Relaxed structures from a DFT study of SiCl4 adsorbed on Si-terminated NiSi2(111) precovered with 13.0 Si per nm²

They can include metastable forms and reference structures, such as a clean host or a free molecule. Learned potentials proposed many of the starting structures, and made any amorphous part.

A slab (Cl4Ni36Si88), relaxed in rev-vdW-DF2 with the first 54 atoms held:
128
Lattice="11.5344 0 0 -5.7672 9.9891 0 0 0 32.5" pbc="T T F"
Si 0 2.22 6
Si 3.845 2.22 6
Si 7.69 2.22 6
Si -1.922 5.55 6
Si 1.922 5.55 6
Si 5.767 5.55 6
Si -3.845 8.879 6
Si 0 8.879 6
Si 3.845 8.879 6
Ni 1.922 1.11 6.785
Ni 5.767 1.11 6.785
Ni 9.612 1.11 6.785
Ni 0 4.44 6.785
Ni 3.845 4.44 6.785
Ni 7.69 4.44 6.785
Ni -1.922 7.769 6.785
Ni 1.922 7.769 6.785
Ni 5.767 7.769 6.785
Si 0 0 7.57
Si 3.845 0 7.57
Si 7.69 0 7.57
Si -1.922 3.33 7.57
Si 1.922 3.33 7.57
Si 5.767 3.33 7.57
Si -3.845 6.659 7.57
Si 0 6.659 7.57
Si 3.845 6.659 7.57
Si 1.922 1.11 9.139
Si 5.767 1.11 9.139
Si 9.612 1.11 9.139
Si 0 4.44 9.139
Si 3.845 4.44 9.139
Si 7.69 4.44 9.139
Si -1.922 7.769 9.139
Si 1.922 7.769 9.139
Si 5.767 7.769 9.139
Ni 0 0 9.924
Ni 3.845 0 9.924
Ni 7.69 0 9.924
Ni -1.922 3.33 9.924
Ni 1.922 3.33 9.924
Ni 5.767 3.33 9.924
Ni -3.845 6.659 9.924
Ni 0 6.659 9.924
Ni 3.845 6.659 9.924
Si 0 2.22 10.709
Si 3.845 2.22 10.709
Si 7.69 2.22 10.709
Si -1.922 5.55 10.709
Si 1.922 5.55 10.709
Si 5.767 5.55 10.709
Si -3.845 8.879 10.709
Si 0 8.879 10.709
Si 3.845 8.879 10.709
Si 3.872 0.001 12.282
Si -1.897 3.316 12.282
Si 1.941 3.315 12.279
Si 5.806 3.313 12.279
Si -3.814 6.648 12.281
Si 0.023 6.646 12.285
Si 3.876 6.643 12.269
Si -5.74 9.985 12.275
Si 1.948 9.98 12.278
Ni 1.952 5.538 13.047
Ni 5.798 5.535 13.044
Ni 3.875 8.861 13.026
Ni 0.017 2.212 13.084
Ni 3.874 2.227 13.069
Ni 7.729 2.206 13.081
Ni -1.895 5.54 13.076
Ni -3.81 8.868 13.053
Ni 0.02 8.863 13.058
Si 1.947 1.097 13.843
Si 5.8 1.095 13.838
Si 1.956 7.769 13.833
Si 5.792 7.766 13.829
Si 9.643 1.071 13.89
Si 0.028 4.432 13.864
Si 3.875 4.443 13.851
Si 7.719 4.425 13.858
Si -1.894 7.766 13.877
Si 3.887 2.215 15.415
Si -1.879 5.526 15.444
Si 1.952 5.512 15.392
Si 5.83 5.505 15.39
Si 3.895 8.843 15.397
Si -3.821 8.878 15.415
Si 0.064 8.875 15.421
Si 0.004 2.189 15.457
Si 7.775 2.176 15.456
Ni 1.958 7.714 16.132
Ni 5.831 7.705 16.128
Ni 9.664 1.002 16.24
Ni 1.96 1.083 16.163
Ni 5.816 1.081 16.157
Ni 0.035 4.434 16.209
Ni 3.893 4.443 16.213
Ni 7.747 4.415 16.203
Ni -1.878 7.756 16.214
Si 3.89 0.023 16.927
Si 1.965 3.315 16.94
Si 5.813 3.308 16.941
Si 9.658 3.222 16.987
Si -3.81 6.645 16.952
Si 0.059 6.66 16.954
Si 3.892 6.688 16.959
Si 0.021 0.051 17.24
Si 7.765 0.062 17.241
Si 1.986 7.982 18.491
Si 5.809 7.973 18.484
Si 1.843 1.241 18.57
Si 5.96 1.246 18.571
Si 3.901 4.658 18.632
Si -1.873 7.987 18.622
Si -0.025 4.682 18.653
Si 7.824 4.681 18.651
Si 3.906 0.265 19.443
Si -1.868 3.332 19.362
Si 5.878 3.524 19.449
Si 1.928 3.524 19.451
Si -3.829 6.935 19.525
Si 0.087 6.939 19.526
Si 3.897 6.951 19.527
Cl 7.999 0.174 21.446
Cl 11.335 0.168 21.456
Si 9.665 0.464 22.591
Cl 9.666 2.362 23.322
Cl 3.889 9.119 24.128

A slab (Cl4Ni36Si88), relaxed in rev-vdW-DF2 with the first 54 atoms held:
128
Lattice="11.5344 0 0 -5.7672 9.9891 0 0 0 32.5" pbc="T T F"
Si 0 2.22 6
Si 3.845 2.22 6
Si 7.69 2.22 6
Si -1.922 5.55 6
Si 1.922 5.55 6
Si 5.767 5.55 6
Si -3.845 8.879 6
Si 0 8.879 6
Si 3.845 8.879 6
Ni 1.922 1.11 6.785
Ni 5.767 1.11 6.785
Ni 9.612 1.11 6.785
Ni 0 4.44 6.785
Ni 3.845 4.44 6.785
Ni 7.69 4.44 6.785
Ni -1.922 7.769 6.785
Ni 1.922 7.769 6.785
Ni 5.767 7.769 6.785
Si 0 0 7.57
Si 3.845 0 7.57
Si 7.69 0 7.57
Si -1.922 3.33 7.57
Si 1.922 3.33 7.57
Si 5.767 3.33 7.57
Si -3.845 6.659 7.57
Si 0 6.659 7.57
Si 3.845 6.659 7.57
Si 1.922 1.11 9.139
Si 5.767 1.11 9.139
Si 9.612 1.11 9.139
Si 0 4.44 9.139
Si 3.845 4.44 9.139
Si 7.69 4.44 9.139
Si -1.922 7.769 9.139
Si 1.922 7.769 9.139
Si 5.767 7.769 9.139
Ni 0 0 9.924
Ni 3.845 0 9.924
Ni 7.69 0 9.924
Ni -1.922 3.33 9.924
Ni 1.922 3.33 9.924
Ni 5.767 3.33 9.924
Ni -3.845 6.659 9.924
Ni 0 6.659 9.924
Ni 3.845 6.659 9.924
Si 0 2.22 10.709
Si 3.845 2.22 10.709
Si 7.69 2.22 10.709
Si -1.922 5.55 10.709
Si 1.922 5.55 10.709
Si 5.767 5.55 10.709
Si -3.845 8.879 10.709
Si 0 8.879 10.709
Si 3.845 8.879 10.709
Si 3.872 0.001 12.282
Si -1.897 3.316 12.282
Si 1.941 3.315 12.28
Si 5.806 3.312 12.279
Si -3.814 6.648 12.281
Si 0.023 6.646 12.285
Si 3.876 6.643 12.269
Si -5.74 9.984 12.275
Si 1.948 9.98 12.278
Ni 1.952 5.538 13.047
Ni 5.798 5.535 13.043
Ni 3.874 8.861 13.026
Ni 0.017 2.212 13.084
Ni 3.874 2.227 13.069
Ni 7.729 2.205 13.081
Ni -1.895 5.539 13.076
Ni -3.81 8.868 13.052
Ni 0.02 8.863 13.058
Si 1.947 1.097 13.843
Si 5.8 1.095 13.838
Si 1.956 7.769 13.832
Si 5.792 7.766 13.829
Si 9.642 1.07 13.89
Si 0.028 4.431 13.865
Si 3.875 4.443 13.85
Si 7.719 4.424 13.858
Si -1.894 7.765 13.877
Si 3.886 2.214 15.414
Si -1.879 5.525 15.445
Si 1.952 5.511 15.393
Si 5.83 5.503 15.39
Si 3.894 8.842 15.397
Si -3.821 8.877 15.415
Si 0.064 8.874 15.421
Si 0.004 2.188 15.458
Si 7.775 2.176 15.456
Ni 1.958 7.713 16.132
Ni 5.831 7.704 16.127
Ni 9.664 1.001 16.24
Ni 1.959 1.082 16.164
Ni 5.816 1.081 16.157
Ni 0.034 4.433 16.21
Ni 3.892 4.442 16.213
Ni 7.747 4.414 16.203
Ni -1.878 7.755 16.214
Si 3.891 0.023 16.927
Si 1.965 3.314 16.94
Si 5.813 3.307 16.941
Si 9.658 3.22 16.99
Si -3.81 6.644 16.952
Si 0.059 6.659 16.954
Si 3.892 6.687 16.958
Si 0.021 0.05 17.239
Si 7.765 0.061 17.241
Si 1.986 7.981 18.491
Si 5.809 7.971 18.483
Si 1.844 1.24 18.57
Si 5.961 1.246 18.571
Si 3.902 4.657 18.631
Si -1.872 7.986 18.623
Si -0.025 4.681 18.654
Si 7.824 4.681 18.651
Si 3.907 0.264 19.443
Si -1.869 3.333 19.366
Si 5.878 3.523 19.449
Si 1.928 3.523 19.451
Si -3.828 6.935 19.525
Si 0.087 6.938 19.526
Si 3.898 6.95 19.526
Cl 11.305 0.171 21.428
Cl 7.969 0.145 21.454
Si 9.644 0.412 22.589
Cl 9.635 2.286 23.38
Cl 3.899 9.017 24.081

A slab (Cl4Ni36Si88), relaxed in rev-vdW-DF2 with the first 54 atoms held:
128
Lattice="11.5344 0 0 -5.7672 9.9891 0 0 0 32.5" pbc="T T F"
Si 0 2.22 6
Si 3.845 2.22 6
Si 7.69 2.22 6
Si -1.922 5.55 6
Si 1.922 5.55 6
Si 5.767 5.55 6
Si -3.845 8.879 6
Si 0 8.879 6
Si 3.845 8.879 6
Ni 1.922 1.11 6.785
Ni 5.767 1.11 6.785
Ni 9.612 1.11 6.785
Ni 0 4.44 6.785
Ni 3.845 4.44 6.785
Ni 7.69 4.44 6.785
Ni -1.922 7.769 6.785
Ni 1.922 7.769 6.785
Ni 5.767 7.769 6.785
Si 0 0 7.57
Si 3.845 0 7.57
Si 7.69 0 7.57
Si -1.922 3.33 7.57
Si 1.922 3.33 7.57
Si 5.767 3.33 7.57
Si -3.845 6.659 7.57
Si 0 6.659 7.57
Si 3.845 6.659 7.57
Si 1.922 1.11 9.139
Si 5.767 1.11 9.139
Si 9.612 1.11 9.139
Si 0 4.44 9.139
Si 3.845 4.44 9.139
Si 7.69 4.44 9.139
Si -1.922 7.769 9.139
Si 1.922 7.769 9.139
Si 5.767 7.769 9.139
Ni 0 0 9.924
Ni 3.845 0 9.924
Ni 7.69 0 9.924
Ni -1.922 3.33 9.924
Ni 1.922 3.33 9.924
Ni 5.767 3.33 9.924
Ni -3.845 6.659 9.924
Ni 0 6.659 9.924
Ni 3.845 6.659 9.924
Si 0 2.22 10.709
Si 3.845 2.22 10.709
Si 7.69 2.22 10.709
Si -1.922 5.55 10.709
Si 1.922 5.55 10.709
Si 5.767 5.55 10.709
Si -3.845 8.879 10.709
Si 0 8.879 10.709
Si 3.845 8.879 10.709
Si 3.873 0.001 12.282
Si -1.897 3.317 12.282
Si 1.942 3.315 12.279
Si 5.806 3.313 12.279
Si -3.813 6.648 12.281
Si 0.023 6.646 12.285
Si 3.876 6.643 12.269
Si -5.74 9.985 12.275
Si 1.948 9.98 12.278
Ni 1.953 5.538 13.047
Ni 5.799 5.536 13.044
Ni 3.875 8.861 13.026
Ni 0.018 2.212 13.084
Ni 3.875 2.228 13.069
Ni 7.729 2.206 13.081
Ni -1.894 5.54 13.076
Ni -3.809 8.868 13.052
Ni 0.02 8.864 13.058
Si 1.948 1.097 13.843
Si 5.801 1.095 13.838
Si 1.957 7.769 13.833
Si 5.793 7.767 13.829
Si 9.643 1.071 13.89
Si 0.029 4.433 13.864
Si 3.876 4.444 13.851
Si 7.72 4.425 13.858
Si -1.894 7.766 13.877
Si 3.889 2.216 15.415
Si -1.878 5.526 15.444
Si 1.954 5.512 15.392
Si 5.832 5.505 15.391
Si 3.896 8.843 15.397
Si -3.819 8.879 15.415
Si 0.066 8.875 15.421
Si 0.006 2.189 15.457
Si 7.776 2.177 15.456
Ni 1.96 7.714 16.132
Ni 5.833 7.706 16.128
Ni 9.665 1.002 16.24
Ni 1.961 1.084 16.163
Ni 5.817 1.081 16.158
Ni 0.036 4.435 16.209
Ni 3.895 4.444 16.213
Ni 7.748 4.415 16.203
Ni -1.877 7.757 16.214
Si 3.891 0.024 16.927
Si 1.967 3.315 16.939
Si 5.814 3.308 16.942
Si 9.66 3.222 16.987
Si -3.808 6.645 16.952
Si 0.06 6.661 16.954
Si 3.894 6.689 16.959
Si 0.022 0.052 17.24
Si 7.766 0.062 17.241
Si 1.986 7.982 18.491
Si 5.809 7.973 18.485
Si 1.844 1.242 18.568
Si 5.962 1.246 18.573
Si 3.903 4.658 18.632
Si -1.872 7.987 18.623
Si -0.023 4.684 18.653
Si 7.826 4.679 18.651
Si 3.906 0.265 19.443
Si -1.864 3.332 19.361
Si 5.88 3.524 19.45
Si 1.929 3.524 19.45
Si -3.828 6.934 19.523
Si 0.087 6.94 19.527
Si 3.897 6.952 19.528
Cl 8.111 0.201 21.422
Cl 11.445 0.145 21.491
Si 9.76 0.479 22.593
Cl 9.78 2.386 23.303
Cl 3.939 9.153 24.146

A slab (Cl4Ni36Si88), relaxed in rev-vdW-DF2 with the first 54 atoms held:
128
Lattice="11.5344 0 0 -5.7672 9.9891 0 0 0 32.5" pbc="T T F"
Si 0 2.22 6
Si 3.845 2.22 6
Si 7.69 2.22 6
Si -1.922 5.55 6
Si 1.922 5.55 6
Si 5.767 5.55 6
Si -3.845 8.879 6
Si 0 8.879 6
Si 3.845 8.879 6
Ni 1.922 1.11 6.785
Ni 5.767 1.11 6.785
Ni 9.612 1.11 6.785
Ni 0 4.44 6.785
Ni 3.845 4.44 6.785
Ni 7.69 4.44 6.785
Ni -1.922 7.769 6.785
Ni 1.922 7.769 6.785
Ni 5.767 7.769 6.785
Si 0 0 7.57
Si 3.845 0 7.57
Si 7.69 0 7.57
Si -1.922 3.33 7.57
Si 1.922 3.33 7.57
Si 5.767 3.33 7.57
Si -3.845 6.659 7.57
Si 0 6.659 7.57
Si 3.845 6.659 7.57
Si 1.922 1.11 9.139
Si 5.767 1.11 9.139
Si 9.612 1.11 9.139
Si 0 4.44 9.139
Si 3.845 4.44 9.139
Si 7.69 4.44 9.139
Si -1.922 7.769 9.139
Si 1.922 7.769 9.139
Si 5.767 7.769 9.139
Ni 0 0 9.924
Ni 3.845 0 9.924
Ni 7.69 0 9.924
Ni -1.922 3.33 9.924
Ni 1.922 3.33 9.924
Ni 5.767 3.33 9.924
Ni -3.845 6.659 9.924
Ni 0 6.659 9.924
Ni 3.845 6.659 9.924
Si 0 2.22 10.709
Si 3.845 2.22 10.709
Si 7.69 2.22 10.709
Si -1.922 5.55 10.709
Si 1.922 5.55 10.709
Si 5.767 5.55 10.709
Si -3.845 8.879 10.709
Si 0 8.879 10.709
Si 3.845 8.879 10.709
Si 3.872 0.001 12.282
Si -1.897 3.316 12.282
Si 1.941 3.315 12.279
Si 5.806 3.312 12.279
Si -3.814 6.648 12.281
Si 0.022 6.646 12.285
Si 3.876 6.643 12.269
Si -5.74 9.984 12.275
Si 1.948 9.98 12.278
Ni 1.952 5.538 13.047
Ni 5.798 5.535 13.044
Ni 3.875 8.861 13.026
Ni 0.017 2.212 13.084
Ni 3.874 2.227 13.069
Ni 7.729 2.205 13.082
Ni -1.895 5.539 13.076
Ni -3.81 8.868 13.052
Ni 0.02 8.863 13.057
Si 1.947 1.097 13.843
Si 5.8 1.095 13.838
Si 1.956 7.769 13.832
Si 5.792 7.766 13.829
Si 9.642 1.07 13.891
Si 0.028 4.432 13.865
Si 3.875 4.443 13.85
Si 7.719 4.424 13.858
Si -1.894 7.765 13.877
Si 3.887 2.214 15.414
Si -1.879 5.524 15.445
Si 1.952 5.51 15.392
Si 5.831 5.503 15.39
Si 3.894 8.842 15.397
Si -3.821 8.877 15.415
Si 0.064 8.874 15.421
Si 0.004 2.188 15.458
Si 7.776 2.175 15.456
Ni 1.958 7.713 16.132
Ni 5.831 7.704 16.127
Ni 9.664 1.001 16.24
Ni 1.96 1.082 16.163
Ni 5.816 1.08 16.157
Ni 0.034 4.433 16.21
Ni 3.893 4.442 16.213
Ni 7.747 4.413 16.203
Ni -1.878 7.755 16.214
Si 3.891 0.022 16.926
Si 1.965 3.314 16.939
Si 5.813 3.307 16.941
Si 9.658 3.22 16.99
Si -3.81 6.644 16.952
Si 0.059 6.659 16.954
Si 3.892 6.687 16.958
Si 0.021 0.05 17.239
Si 7.765 0.061 17.241
Si 1.986 7.98 18.49
Si 5.809 7.971 18.483
Si 1.844 1.24 18.569
Si 5.96 1.246 18.571
Si 3.902 4.657 18.631
Si -1.873 7.986 18.622
Si -0.025 4.681 18.654
Si 7.824 4.68 18.651
Si 3.906 0.264 19.442
Si -1.868 3.333 19.366
Si 5.878 3.523 19.449
Si 1.928 3.522 19.451
Si -3.829 6.935 19.524
Si 0.087 6.938 19.526
Si 3.897 6.95 19.526
Cl 8.006 0.15 21.437
Cl 11.343 0.162 21.435
Si 9.674 0.395 22.588
Cl 9.669 2.26 23.4
Cl 3.913 8.981 24.061
